AlH3(N(CH3)3) adsorbed on Al-terminated RuAl(100) precovered with 7.4 CO per nm², 1.07 nm² cell
functional: rev-vdW-DF2
remark: this method missed its lab check on clean surfaces
adsorption energy (negative if bound): -2.47 eV
change in adsorption energy from the clean surface (positive if weaker): -0.36 eV

SiH₃N(CH₃)₂ adsorbed on a Ni/Si-terminated NiSi(111) slab already carrying 1.3 iPr-amd per nm², 1.54 nm² cell, iPr-amd: N,N'-diisopropylacetamidinate
functional: optB88-vdW//rev-vdW-DF2
remark: the same calculation in rev-vdW-DF2 missed its lab check on clean surfaces; an adsorbed state may be short-lived
adsorption energy (negative if bound): -0.70 eV